Compound; Symmetry; Functional; ΔE_f [eV/atom]; experiment
cubic lead(II) iodide (PbI₂); Fd3̄m; PBE; -0.67; PbI2 (P-3m1): formation enthalpy -175.48 kJ/mol, or -0.60624 eV/atom (298 K)
orthorhombic Nb₂Ni₃CdSn₃; Imm2; r2SCAN; -0.25; -